First-principles data

4H-SiC(0001̄) slab whose top C atoms each carry one H, after adsorbing 2.0 HCl per nm², 0.98 nm^2 surface supercell | r2SCAN+rVV10 (remark: a rebuilt layer, which a real surface needn't reach; on the hexagonally stacked one of this polytype's two terraces; this method missed its lab check on level shifts) | vacuum potential energy step change from the unmodified surface, relative to the deep-slab potential: 1.31 eV